Calculated properties

formula & system & method & remark & d_P-Cl [Å] & P(adsorbate)-Ru(surface) bond distance [Å] & height along the surface normal, measured from the adsorbate-free slab's topmost heavy atom [Å] \\
\hline
Ru(0001), with a quarter layer of O in hcp hollows (2×2) & P atom (bonded to 3 Cl, and to Ru of the surface) of intact adsorbed PCl3, coverage 0.99 per nm² & r2SCAN+rVV10 & at best metastable, as a reacted form is lower & 2.06 & 2.22 & 1.1 \\